compound & system & functional & cell volume divided by the number of cation sites [Å³] \\
\hline
La/H co-doped ZrO2 (antipolar o-phase, Pbca, 6.25% La on cation sites, 3.12% H on anion sites) & stress-free, one quasi-random Zr30La2O62H2 cell & r2SCAN+rVV10 & 34.25 \\